calcium bismuth oxide CaBi₂O₄ [Fdd2] | r2SCAN meta-GGA | magnitude of C_Q(Bi): 204 MHz | highest ν_NQR(Bi): 32.8 MHz
ScMgNb [P4/nmm] | r2SCAN meta-GGA | ρλ figure of merit along the worst transport axis: 37.0 ×10⁻¹⁶ Ω m²
C9H12N4O4S [P-1] | HSE06 hybrid DFT | calculated VBM–CBM gap: 3.91 eV
Nb2TeS3 [Pm] | r²SCAN+rVV10 | single-crystal elastic constant C44: 11.2 GPa | single-crystal elastic constant C55: 12.2 GPa | single-crystal elastic constant C66: 55.5 GPa | single-crystal elastic constant C15: 3.2 GPa | single-crystal elastic constant C25: -1.9 GPa | single-crystal elastic constant C35: 0.6 GPa